Calculated properties

According to HSE06, Li2HgSiO4 in I-42m has a theoretical Eg of 2.74 eV.
At the a hydrogen-like model (on r2SCAN+rVV10's band mass) level, a Zr_Ta center in orthorhombic Ta3O7I in Cmcm, #63 (remark: a hydrogen-like estimate) shows a dopant acceptor ionisation energy from the valence-band edge of 0.00 eV and an ionization energy of the deepest defect level, measured from the nearer band edge of 0.00 eV.
According to r2SCAN, La(CO3)F in P-62c has a static k value of 11.9.
According to HSE06, TlAg6Sc5(SeO4)12 in C2/m has a theoretical Eg (with SOC) of 2.76 eV.